one N atom replacing one O atom in a-InGaZnO4 cooled at a rate of 3 K ps⁻¹, at an O site with original Ga–O bond lengths of 1.89, 1.89 and 1.92 Å | HSE06 hybrid DFT (remark: a learned potential made the glass; not checked against measurements, and a related check on crystals missed; a single hole may be bound too weakly; one site in one model; includes a lasting rearrangement of the glass) | (+1/0) donor level below the conduction band: 0.47 eV | (0/−1) acceptor level below the conduction band: 1.10 eV | (+1/0) donor level above the valence band: 2.07 eV | (0/−1) acceptor level above the valence band: 1.44 eV